We ran B2GP-PLYP-D3(BJ)//ωB97X-D3(BJ) on the gas-phase dissociative electron attachment e⁻ + Mo(NtBu)Cl → MoCl + NtBu⁻ (remark: not checked against measurements) and found that its reaction threshold energy from thermochemistry at 0 K is 4.70 eV. When the dissociation of an isolated SbFBr molecule into SbBr and F⁻ upon capture of a free electron is calculated with CCSD(T)//ωB97X-D3(BJ) (remark: not checked against measurements), the reaction threshold energy from thermochemistry at 0 K is 0.96 eV. We ran CCSD(T)//ωB97X-D3(BJ) on dissociative ionization of gaseous Os(OH)2 to Os(OH)⁺ + OH + 2e⁻ by electron impact (remark: not checked against measurements; a ground state's spin is unsure) and found that its reaction threshold energy from thermochemistry at 0 K is 12.70 eV. We ran ωB97M-V//ωB97X-D3(BJ) on the gas-phase electron-impact dissociative ionization GeF3(OH) + e⁻ → F⁺ + GeF2(OH) + 2e⁻ (remark: not checked against measurements) and found that its reaction threshold energy from thermochemistry at 0 K is 22.70 eV.